PBEsol run on Li3AsSSe3 (space group Cm, no. 8) finished: atomic volume = 22 Å³/atom